Computed values

compound & symmetry & case & functional & remark & result & lab value \\
\hline
ZrSnTe$_{4}$ & P2/m & isolated sheet, 1L & rMS-RPBEl & doubtful & density of states within about 0.2 eV of the Fermi level 0.292 states/eV per atom & - \\
Zn$_{4}$TeSe$_{3}$ & I4mm & - & rVV10 & - & volume 24.5 Å³ per atom & - \\
alpha-TiCr$_{2}$ & - & Mn incorporated on the Ti sublattice, site fraction 1/8 & DFT-r2SCAN & - & substitution energy 1.10 eV & - \\
IrCo$_{3}$Te$_{8}$ & C2/m & - & rVV10 & - & density of states within about 0.4 eV of the Fermi level 0.677 states/eV per atom; shear modulus (Hill average) 22.84 GPa; Young's modulus (Hill average) 59.91 GPa; Poisson's ratio (Hill average) 0.311 & - \\
Mg3CdZn2Se6 & Cm & neutral F interstitial, 36-atom cell, from the pure elements & PBEsol+D3(BJ) & doubtful: it includes the strain energy of another functional's geometry & defect formation energy -2.74 eV & - \\
Ti2In5 & P4/mbm & Zr substituting for Ti, 12.5% Zr & r²SCAN+D3(BJ) & - & density of states within about 0.4 eV of the Fermi level 0.610 states/eV per atom & - \\
SrLa$_{2}$SnO$_{6}$ & R$\bar{3}$ & Ba incorporated on the Sr sublattice, site fraction 1/4 & DFT-r2SCAN & - & substitution energy 0.99 eV & - \\
YScPd$_{2}$ & - & slab cut parallel to the (110) plane, thickness ≈ 7 Å, Ni substituted for the outermost Pd & DFT-r2SCAN & - & work function 3.31 eV & - \\
corundum-type In$_{2}$O$_{3}$(0001) surface & R$\bar{3}$c & film thickness 7.3 Å & HLE17 & - & ionization potential 7.96 eV & In2O3 (Ia-3): ionisation energy 8.15 eV \\
GeSi$_{2}$ & P6$_{3}$/mmc & P incorporated on the Si sublattice (next to 4 Si), site fraction 1/24 & HSE12 & - & calculated widest gap near the Fermi level 0.412 eV; calculated gap between filled and empty levels 0.000 eV; net spin moment of the cell 1 μB; largest spin moment on one atom 0.040 μB & - \\
MoRuGe$_{4}$ & P2$_{1}$/m & - & PET-OMAD-S (machine-learned potential) & - & lowest optical phonon at the zone centre (negative if imaginary) 54.42 cm⁻¹ & - \\
Nb2Ir2In & P4/mbm & (100) surface, 7.7 Å film & r²SCAN+D3(BJ)+SOC & doubtful: it includes the strain energy of another functional's geometry & surface energy 2.73 J/m² & - \\
CuTi4InSe8 & I-4m2 & neutral Se vacancy (next to 1 Cu and 3 Ti), 28-atom cell, from the pure elements & r²SCAN+rVV10 & - & defect formation energy 3.49 eV & - \\
α-Zn$_{3}$V$_{2}$O$_{8}$ & - & Ti incorporated on the Zn sublattice (site 2 of 2), site fraction 1/6 & mBEEF & doubtful: it includes the strain energy of another functional's geometry & substitution energy -3.08 eV & - \\
Ti$_{3}$WAl$_{2}$ & P4/mmm & neutral vacant W site, 24-atom supercell & DFT-r2SCAN & - & density of states within about 0.4 eV of the Fermi level 0.756 states/eV per atom & - \\
monoclinic InTaO$_{4}$ & - & H incorporated on the O sublattice (next to 1 In and 2 Ta), 3.12% H-doped & DFT-HSE06 & - & calculated widest gap near the Fermi level 4.163 eV; calculated gap between filled and empty levels 0.831 eV; net spin moment of the cell 1 μB; largest spin moment on one atom 0.149 μB & - \\
Hf3IrAu2Al3 & P-62m & - & SG4 & - & density of states within about 0.2 eV of the Fermi level 0.507 states/eV per atom & - \\
InSn$_{5}$Ge$_{6}$Si$_{4}$ & P1 & pair in the far arrangement & DFT (LDA) & - & calculated gap between filled and empty levels 0.000 eV & - \\
PdAg$_{5}$Sn$_{2}$ & P3m1 & neutral Sn self-interstitial, 32-atom supercell & DFT-PBEsol & doubtful: the cell, or its vacuum, may be too small for this result & largest shift of a host atom 1.522 Å & - \\
ScNiSn & F$\bar{4}$3m & - & DFT (LDA) & - & density of states within about 0.4 eV of the Fermi level 0.969 states/eV per atom & - \\
La$_{2}$Cu$_{2}$O$_{5}$ & Cm & F incorporated on the O sublattice (5-fold site), site fraction 1/20 & DFT-r2SCAN & doubtful: the cells may be in different spin or electronic states, so their differences needn't come from the stated change & substitution energy -1.75 eV & - \\
Sc$_{2}$BiS(11$\bar{2}$0) surface & R$\bar{3}$m & film thickness 5.7 Å & HISS & - & calculated band gap 0.00 eV & - \\
Mg$_{3}$La$_{4}$Ge(110) surface & P4/mmm & film thickness 13.9 Å & PET-MAD-S 1.6 (machine-learned potential) & - & surface energy 0.85 J/m² & - \\
Ca2LaNbO6 & R3 & S substituting for O (next to 2 Ca, 1 La and 1 Nb), 1 in 18 & DFT-HSE06 & - & mean distance from the doped site to its 4 nearest neighbours 2.783 Å; change in volume per atom 4.311 % & - \\